| Formula | Space group | Case | Method | Remark | Result | experimental value |
|---|---|---|---|---|---|---|
| hexagonal scandium monotelluride (ScTe) | P6̄m2 | - | r2SCAN+rVV10 | - | density 5.66 g/cm³; energy above competing phases 57 meV/atom; cohesive energy 4.66 eV/atom; states at Fermi level 0.32 per eV per atom | ScTe (hexagonal, P63/mmc): density = 5.65 g/cm³ (298 K) |
| tetragonal YTe₂ | P4/nmm | - | r2SCAN | - | plasma frequency along a 6.02 eV; plasma frequency along b 6.02 eV; plasma frequency along c 0.26 eV | - |
| rhombohedral Hg₃O₂ | R32 | - | r2SCAN+D4 | - | density 11.05 g/cm³; energy above competing phases 126 meV/atom | - |
| monoclinic Ti₄O₆NF | Cm | - | r2SCAN+U | - | bulk modulus 172 GPa | - |
| Hg2Ge2O7 | Fd-3m | - | r2SCAN+rVV10 | - | largest atomic moment 0.34 μB; magnetisation 0.19 T; size of the spin polarisation at Fermi level 100 %; lead of parallel spins over the best other order 19 meV per magnetic atom | - |
| monoclinic cuprous telluride (Cu₂Te) | C2/m | - | r2SCAN | - | bulk modulus 28 GPa | - |
| triclinic MnSi₃P₅ | P1 | - | r2SCAN, of the electrons alone, at long wavelengths | - | birefringence 0.259; refractive index 4.119 | - |
| LiYH4 | I41/a | - | r2SCAN | - | density 2.54 g/cm³; energy above competing phases 79 meV/atom; cohesive energy 3.06 eV/atom | - |
| rhombohedral Ti₂ScB₄C | R3̄m | (0001) slab | r2SCAN | - | work function 3.28 eV | - |
| Pb4Sb2Te | R-3m | - | r2SCAN | - | energy of formation -0.18 eV per atom | - |
| cubic Zn₄P₆N₁₂S | I4̄3m | - | r2SCAN | - | volume 11.9 Å³ per atom | - |
| PrAc2RhO7 | Cmcm | - | r2SCAN | - | density 8.13 g/cm³; energy above competing phases 53 meV/atom | - |
| trigonal Al₂Cu₂Li₅ | P3̄m1 | - | r2SCAN | - | shear modulus 30 GPa; Young's modulus 73 GPa | - |
| rhombohedral AlSi₂As | R3m | (011̄5) slab | r2SCAN | may be polar | surface energy 1.23 J/m² | - |
| hexagonal BiInFeZr₃Sc₃ | P6̄ | - | PBEsol | - | volume 21.3 Å³ per atom | - |
| Tl2ReTcSe4 | R-3 | - | r2SCAN+rVV10 | - | volume 25.1 Å³ per atom | - |